First-principles data

Q: What does r2SCAN meta-GGA give for O5 Pt2 W1 in P1, #1?
A: The ΔEf is -1.32 eV/atom.

Q: What does r²SCANh give for O6 Pd2 Ti1 in P2/m, #10?
A: The ΔEf is -1.36 eV/atom.

Task: estimate the r²SCAN+rVV10 result for Ca3 Ir1 O5 in P-1, #2.
Answer: ΔEf -2.48 eV/atom

Task: estimate the r²SCAN+U result for CuO in C2/c.
Answer: ΔEf -0.73 eV/atom
In experiments on CuO (tenorite, C2/c), the formation enthalpy is -37.6 kcal/mol (298 K).

Q: What does r2SCAN meta-GGA give for Mg1 O6 S1 Sr2 in Pca21, #29?
A: The ΔEf is -2.57 eV/atom.

Task: estimate the r2SCAN meta-GGA result for Li3 Nb1 O3 in Pmn21, #31.
Answer: ΔEf -2.28 eV/atom

Q: What does r²SCAN+rVV10 give for Hf1 In1 S5 Sb1 in C2/m, #12?
A: The ΔEf is -0.99 eV/atom.

Task: estimate the r2SCAN meta-GGA result for Cs1 N3 O6 in P1, #1.
Answer: ΔEf -0.53 eV/atom

Task: estimate the r²SCAN+rVV10 result for Ge1 Nb1 O5 Sb2 in P21, #4 (spin-restricted).
Answer: ΔEf -1.81 eV/atom

Task: estimate the r²SCAN+U result for Fe1 O6 Sc3 in C2/c, #15.
Answer: ΔEf -3.36 eV/atom

Q: What does r2SCAN meta-GGA give for Mg2 N1 Nb1 O5 Ti1 in P-1, #2?
A: The ΔEf is -2.77 eV/atom.

Q: What does r2SCAN meta-GGA give for N5 Ti4 in I4/m, #87?
A: The ΔEf is -1.73 eV/atom.

Q: What does r²SCAN+rVV10 give for Bi3 O4 in P222, #16?
A: The ΔEf is -1.17 eV/atom.

Q: What does r2SCAN meta-GGA give for Ba1 O5 Pt2 in C2/c, #15?
A: The ΔEf is -1.30 eV/atom.

Task: estimate the r2SCAN meta-GGA result for Cu4 Ir1 O4 in Fmmm, #69.
Answer: ΔEf -0.63 eV/atom

Task: estimate the r²SCAN+rVV10 result for F6 K1 Na1 Ti1 in Pna21, #33.
Answer: ΔEf -3.53 eV/atom